{"formula": "cubic Mn(110) surface", "sg": "Fm-3m", "case": "16.1 Å slab", "xc": "PBEsol", "remark": "doubtful", "work function φ [eV]": 4.4, "observed": "Mn (I-43m): work function = 4.08 eV (photoelectric)"}